{"compound": "tetragonal SnSi2As4", "space_group": "P-42m", "method": "DFT (r2SCAN)", "lattice parameter a [Å]": 5.405, "c lattice constant [Å]": 5.717}
{"compound": "cubic GaSe", "space_group": "Fm-3m", "lab value": "GaSe (phase not stated): band gap 2.02 eV (298 K)", "method": "DFT (PBEsol)", "calculated band gap Eg [eV]": 0.00}
{"compound": "hexagonal La2RhSi3", "space_group": "P6/mmm", "system": "Al_Si, 1 in 12", "method": "N12", "density of states within about 0.4 eV of the Fermi energy [states/eV per atom]": 0.475}
{"compound": "rhombohedral Mg2PbMnO6", "space_group": "R3", "system": "Bi_Pb, 1 in 4", "method": "HISS", "calculated largest energy gap near the Fermi level [eV]": 1.119, "calculated E_gap (HOMO-LUMO) [eV]": 0.878, "total spin moment per cell [μ_B]": 11, "max. atomic spin moment ms [μ_B]": 2.838}
{"compound": "rhombohedral AlPSe3", "space_group": "R3", "system": "isolated sheet, 4 layers", "method": "HSE06+D3(BJ)", "remark": "doubtful", "ionization energy [eV]": 3.62}
{"compound": "AgIn5S4Se4", "space_group": "P-42m", "system": "As substituting for Se, 1 in 8", "method": "DFT (r2SCAN)", "remark": "doubtful: the k-mesh, or the interpolation on it, may be too coarse", "total spin moment per cell [μ_B]": 0.332, "max. atomic spin moment ms [μ_B]": 0.085}
{"compound": "rhombohedral RuIrNi2Al4", "space_group": "R-3m", "method": "DFT (PBEsol)", "ΔEf [eV per atom]": -0.72}
{"compound": "In4GeS3", "space_group": "I4/mmm", "system": "(100) surface, 13.9 Å film", "method": "BEEF-vdW", "calculated band gap Eg [eV]": 0.00}
{"compound": "trigonal MnFe2Ni", "space_group": "P3m1", "system": "(11-20) surface, 3.7 Å film", "method": "r²SCAN+rVV10", "remark": "doubtful: the cells may differ in a second way, such as a distortion that only some of them made, so their differences needn't come from the stated change", "E_surf [J/m²]": 2.12}
{"compound": "tetragonal Ta3WMo2", "space_group": "P4/mmm", "system": "(110) surface, 9.0 Å film", "method": "r²SCAN+SOC", "E_vac − EF [eV]": 4.73}
{"compound": "AgSn2Bi", "space_group": "Cmcm", "system": "(001) surface, 12.8 Å film", "method": "GAM", "remark": "doubtful: it includes the strain energy of another functional's geometry", "E_surf [J/m²]": 0.52}
{"compound": "monoclinic SnPtSe4", "space_group": "C2/m", "system": "isolated sheet, 1 layer", "method": "MS2", "conduction-band effective mass [mₑ]": 0.45}
{"compound": "orthorhombic Ba2CaNi3Sn3Ge6", "space_group": "Fmm2", "method": "BLYP", "density of states within about 0.4 eV of the Fermi energy [states/eV per atom]": 0.412}
{"compound": "PdNi4", "system": "(110) film, about 9 Å thick ({100} on the underlying cubic axes), with Pt for the outermost Pd", "method": "HISS", "remark": "doubtful: the run may have ended in a false, metastable or unconverged electronic or spin state", "E_vac − EF [eV]": 4.87}
{"compound": "rhombohedral ordered Mg0.5Hg0.5O", "space_group": "R-3m", "system": "Ca_Mg, 1 in 13", "method": "MACE-MPA-0 (machine-learned potential)", "substitution energy [eV]": -0.75}
{"compound": "VMoNbS6", "space_group": "Cm", "system": "sheet, 1 layer", "method": "r²SCAN+D3(BJ)", "remark": "doubtful: the gap is so narrow that the bands may be crossed or inverted", "calculated band gap Eg [eV]": 0.08}